Computed values

Crystal; Space group; System; Method; Remark; Result
anatase TiO2; I41/amd; Fe on Ti's site, charge 0, spin 2, about D2d symmetry, nucleus: Ti with 6 O at 1.88 to 2.01 Å, 3.04 Å from the atom with the most spin, mean of 4 alike; HSE06; not checked against measurements; "⁴⁷Ti quadrupolar coupling constant 4.49 MHz; asymmetry parameter of the electric-field-gradient (EFG) tensor 0.23"
ordered Hf0.5Zr0.5O2; Pc; Ti_Hf, polar orthorhombic phase, Hf and Zr in alternate (001) planes, charge -2, spin 1, about C1 symmetry, nucleus: Ti with 7 O at 2.15 to 2.41 Å, part of the defect and with the most spin; PBEsol on HSE06 geometries; not checked against measurements; ⁴⁷Ti quadrupolar coupling constant -23.6 MHz
4H-silicon carbide; -; Ti_i, 4H polytype, charge +1, spin 3/2, about C3v symmetry, nucleus: Ti with 6 C at 2.12 to 2.34 Å and 6 Si at 2.22 to 2.47 Å, part of the defect and with the most spin; DD-PBE0 on HSE06 geometries; not checked against measurements; ⁴⁷Ti quadrupolar coupling constant 9.57 MHz